First-principles data

amorphous InGaZnO4 of low density (5.24 g/cm³), O atom (bonded to 2 In, 1 Ga and 1 Zn; 3.38 Å from the defect) at an O vacancy holding one H (charge +1; as H on metal; the missing O was bonded to 1 Ga and 2 Zn; nearest metals Ga at 1.6 Å, Zn at 2.0 Å, Zn at 2.1 Å, Zn at 3.4 Å and Ga at 3.6 Å) | HSE06 on r²SCAN geometries (remark: such values missed their lab check; a learned potential made the glass; the sign means little, as η is near 1) | quadrupole coupling C_Q of ¹⁷O: 2.26 MHz
Ni(CH3N(CH2)CH2CH2N(CH3)CH3)Cl2(ads) on NiSi(111) terminated by a mixed Ni/Si layer | RPBE//rev-vdW-DF2 (remark: the same calculation in rev-vdW-DF2 missed its lab check; some starts fell apart, so it may be short-lived) | formation energy (against Ni(s), CH4(g), NH3(g), HCl(g) and H2(g)): 5.60 eV
bare (110) surface of In0.5Ga0.5As, etch step HF(g) → F (on 1 In) + H (on 1 As) (HF splitting its H-F bond, starting over In and As), 1.46 nm² cell | transition-state theory on RPBE//r²SCAN+rVV10 (remark: not checked against measurements; the alloy is an ordered stand-in) | log10 of the rate of crossing the barrier in s⁻¹ (from the gas at 1 Torr, per free site, 250 °C): 2.8 | log10 of the rate of crossing the barrier in s⁻¹ (from the gas at 1 Torr, per free site, 600 °C): 2.9 | log10 of the rate constant of crossing the barrier in s⁻¹ (from the adsorbed state, 25 °C): 8.2 | log10 of the rate constant of crossing the barrier in s⁻¹ (from the adsorbed state, 250 °C): 9.9
Pt(111) (clean surface), reaction MoO2Cl2 → MoO2Cl* + Cl* at a full inhibitor layer of acetylacetone (enol) (bound by Hacac → C5H7O2* + ½ H2; 2.4 per nm²), 1.67 nm² cell, gas at 10 Pa | transition-state theory on optB88-vdW//r²SCAN+rVV10 (remark: not checked against measurements; a higher saddle may lie on the way; an unconfirmed saddle; the inhibitors move aside, over an unknown barrier; with estimated vibrations) | Arrhenius activation energy of the reaction from the adsorbed state (400 °C): 0.55 eV | log10 of the rate constant of the reaction from the adsorbed state in s⁻¹ (400 °C): 9.1 | log10 of the reverse rate constant in s⁻¹ (400 °C): 9.5 | log10 of the forward rate per site in s⁻¹, ignoring the reverse reaction (400 °C): 1.2
rhombohedral InGaZnO4 (R3m) with Si substituting for 25% of the In (3.1×10²¹ dopants per cm³), crystal with Ga and Zn in separate layers, periodic array of neutral dopants, at the undoped r2SCAN lattice, no spin-orbit coupling | DFT-r2SCAN (remark: not checked against measurements) | Fermi level above the conduction band edge (undoped host with as many electrons in rigid bands): 1.979 eV | density of states at the Fermi level (undoped host with as many electrons in rigid bands): 3.4e+21 per eV per cm³
elementary step Zn(C2H5)Cl* + * → Zn(C2H5)* + Cl* on Rh(111) | harmonic transition-state theory on r²SCAN+rVV10//rev-vdW-DF2 (remark: the same calculation in rev-vdW-DF2 missed its lab check on barriers; no saddle, as the path falls straight to the products; the slab's lower magnetic state isn't used; a reactant or product has no intact minimum) | log10 of the backward rate constant in s⁻¹ (300 °C, per site at unit coverages): 9.8
aluminum and tantalum co-doped ZrO2, monoclinic P21/c polymorph, 12.5% and 12.5% of cation sites respectively, stress-free, one quasi-random Zr24Al4Ta4O64 cell | r²SCAN+rVV10 (remark: not checked against measurements) | Hill bulk modulus: 203 GPa | Hill shear modulus: 86 GPa
H-Si(110) surface with each top Si atom singly terminated, etch step (*Si)(*SiH)2SiH + CF2(g) → (*Si)(*SiH)SiH-CF2-*SiH (CF2 inserting into the Si-Si chain bond), 1.25 nm² cell | r²SCAN+rVV10 (remark: this method missed its lab check on barriers) | activation barrier (from the adsorbed state): 0.33 eV | transition-state energy (relative to the separated reactants): 0.18 eV | reverse barrier: 1.75 eV | overall barrier (largest rise from any state to a later one): 0.33 eV
polar orthorhombic Hf0.5Zr0.5O2(001) thin film (space group Pca2_1) with silicon-terminated WSi2(001) top and bottom electrodes shorted together, 8 cation planes thick, ordered alloy, tetragonal WSi2 strained to fit the film, abrupt single-domain model, polarization counted from cubic fluorite, polarized from bottom to top, with one O moved from the film's outermost layer into the electrode at the top interface, one per 53 Å², neutral cell, planes counted from the interface that the polarization points away from | r²SCAN+rVV10 (remark: not checked against measurements) | mean cation Bader charge in cation plane 1: 2.54 e | mean cation Bader charge in cation plane 2: 2.67 e | mean cation Bader charge in cation plane 3: 2.67 e | mean cation Bader charge in cation plane 4: 2.67 e | mean cation Bader charge in cation plane 5: 2.67 e | mean cation Bader charge in cation plane 6: 2.67 e
amorphous InZnO_x (In/Zn = 1/3), O atom (of those within 4 Å) whose 1s level changes most at an O vacancy (charge +2) | HSE06 on r²SCAN geometries (remark: such values missed their lab check; a learned potential made the glass; some sites include a lasting rearrangement of the glass) | size of the quadrupole coupling C_Q of ¹⁷O (mean over the 3 sites where it's bonded to 4 Zn): 3.47 MHz
wz-Al0.67Sc0.33N with a cation-site B concentration of 16.7%, (0001) film at -1% biaxial strain, one quasi-random Al24Sc16B8N48 cell, single domain | DFT (LDA) (remark: the same calculation in r2SCAN+rVV10 missed its lab check) | piezoelectric constant d33,f of a clamped film (along its normal): 11.91 pm/V
4H-SiC, Zn on the Si site, 4H polytype, charge +1, spin 3/2, on the hexagonal site of Si, about C3v symmetry, nucleus: C with 3 Si at 1.87 Å and 1 Zn at 2.08 Å, with the most spin, mean of 4 alike | r²SCAN on HSE06 geometries | net spin on the atom (in its Voronoi cell): 0.379 electrons